Within r2SCAN+rVV10, one Kr atom in hydrogenated amorphous silicon carbonitride (SiCN:H) with 39% H (modelled as Si36N22C28H54) (at one cell's lowest site, centred 2.97 Å from the nearest atom of the undisturbed glass, closest contact Kr to H 2.97 Å, at rest) (remark: the glass is a bond-switching model) is found to have a harmonic wavenumber of the guest with the glass held still (highest mode) of 40 cm-1, a harmonic wavenumber of the guest with the glass held still (2nd highest mode) of 40 cm-1 and a harmonic wavenumber of the guest with the glass held still (3rd highest mode) of 10 cm-1.
One CH4 molecule in densified glassy SiO2 (at one cell's lowest site, centred 2.91 Å from the nearest atom of the undisturbed glass, closest contact H to O 2.46 Å, at rest) was studied in r2SCAN+rVV10 (remark: the glass is a bond-switching model), where its harmonic wavenumber of the guest with the glass held still (highest mode) equals 3180 cm-1, its harmonic wavenumber of the guest with the glass held still (2nd highest mode) equals 3170 cm-1, its harmonic wavenumber of the guest with the glass held still (3rd highest mode) equals 3150 cm-1, its harmonic wavenumber of the guest with the glass held still (4th highest mode) equals 3040 cm-1, its harmonic wavenumber of the guest with the glass held still (5th highest mode) equals 1560 cm-1 and its harmonic wavenumber of the guest with the glass held still (6th highest mode) equals 1540 cm-1.
One Ar atom in porous OSG (SiCOH) network of composition Si27C18O45H54 with three Si atoms for every two methyl groups (at one cell's bottleneck, centred 2.87 Å from the nearest atom of the undisturbed glass, closest contact Ar to H 2.98 Å, at the transition state) was studied in r2SCAN+rVV10 (remark: the glass is a bond-switching model; the top is approximate, as no saddle converged), where its harmonic wavenumber of the guest with the glass held still (highest mode) equals 30 cm-1 and its harmonic wavenumber of the guest with the glass held still (2nd highest mode) equals 20 cm-1.
Within r2SCAN+rVV10, one triplet O2 molecule in H-free amorphous silicon oxycarbide with 9 at.% C (Si42C10O64 model) (at one cell's lowest site, centred 3.04 Å from the nearest atom of the undisturbed glass, closest contact O to O 3.07 Å, at rest) (remark: the glass is a bond-switching model; the search can miss sites where the gas takes an electron or reacts) is found to have a harmonic wavenumber of the guest with the glass held still (highest mode) of 1630 cm-1, a harmonic wavenumber of the guest with the glass held still (2nd highest mode) of 110 cm-1, a harmonic wavenumber of the guest with the glass held still (3rd highest mode) of 80 cm-1, a harmonic wavenumber of the guest with the glass held still (4th highest mode) of 60 cm-1 and a harmonic wavenumber of the guest with the glass held still (5th highest mode) of 40 cm-1.